Task: estimate the HSE06@PBE result for cubic perovskite CsCaF3 in Pm-3m.
Answer: calculated lowest direct bandgap 9.379 eV

Task: estimate the GGA-PBEsol result for MAX-phase Ti₂AlN (-2.4% biaxial strain in the (0001) plane).
Answer: N(E) within ~0.2 eV of EF 0.442 states/eV per atom, E_strained − E_unstrained 16.99 meV/atom and average in-plane stress (σxx + σyy)/2 (tensile > 0) -9.273 GPa

Task: estimate the r²SCAN result for AlB2-type HfB₂ in P6/mmm.
Answer: N(E) within ~0.2 eV of EF 0.096 states/eV per atom, isotropically averaged Drude plasma energy 4.824 eV, ωp (basal plane) 4.886 eV, Drude ħω_p (c-axis component) 4.697 eV, (ρλ)_avg over directions 21.77 10⁻¹⁶ Ω m² and basal-plane resistivity scaling figure of merit (ρ0λ) 21.13 10⁻¹⁶ Ω m²

Task: estimate the PET-OMAD-S (machine-learned potential) result for famatinite-type InGa₃P₄ in I-42m.
Answer: bulk modulus B 75 GPa

Task: estimate the PBE+D3(BJ) result for ZnGeN2 in R-3m.
Answer: formation enthalpy -0.06 eV/atom

Q: What does GGA-PBEsol give for fluorite CaF₂?
A: The softest optical mode frequency at q = 0 (negative if unstable) is 252.8 1/cm, the average lattice thermal conductivity at room temperature is 9.388 W/(m·K) and the average lattice thermal conductivity of the isotopically pure crystal at room temperature is 9.433 W/(m·K).
Measurements on CaF2 (Fm-3m) find a thermal conductivity of 10 W/(m K) (300 K).

Task: estimate the PET-OMAD-S (machine-learned potential) result for monoclinic TlBiSe₂ in C2/m.
Answer: Voigt–Reuss–Hill shear modulus 19.02 GPa, E_VRH 49.15 GPa, Hill-averaged Poisson ratio 0.292, longitudinal wave velocity of the polycrystalline aggregate 2.795 km s⁻¹, vt (polycrystal) 1.515 km s⁻¹ and Debye temperature derived from elastic moduli 164.5 K

Q: What does PET-OMAD-S (machine-learned potential) give for tetragonal Cd₂HgSeTe₂ in I-4m2?
A: The bulk modulus B is 43 GPa.

Q: What does GGA-PBEsol give for tetragonal NaInSe₂ in I4/mcm (remark: without LO-TO splitting)?
A: The highest Γ-point phonon frequency is 235 1/cm.

Q: What does PET-OMat-S (machine-learned potential) give for hexagonal VTaC₂ in P-6m2?
A: The V/N is 12.1 Å3/atom.

Q: What does r²SCAN give for beta-Sn?
A: The basal-plane resistivity scaling figure of merit (ρ0λ) is 8.226 10⁻¹⁶ Ω m² and the ρ0 × λ (∥ c) is 9.587 10⁻¹⁶ Ω m².

Task: estimate the GGA-PBEsol result for TiOS in P213.
Answer: elastic constant C44 58.18 GPa, Hill-averaged Poisson ratio 0.324, longitudinal wave velocity of the polycrystalline aggregate 7.580 km s⁻¹, vt (polycrystal) 3.867 km s⁻¹ and Debye temperature derived from elastic moduli 549.6 K